Hf0.5Zr0.5O2 in the antipolar Pbca structure with a cation-site Sn doping level of 6.25%, 0% biaxial strain relative to the polar phase's (001) plane, lowest-energy orientation for this phase, one Hf15Zr15Sn2O64 SQS cell; r²SCAN+rVV10; CN_eff(Sn): 6.9; mean interatomic distance from Sn to its bonded neighbors: 2.129 Å; CN_eff(Hf): 6.9; mean interatomic distance from Hf to its bonded neighbors: 2.135 Å; CN_eff(Zr): 6.8; mean interatomic distance from Zr to its bonded neighbors: 2.148 Å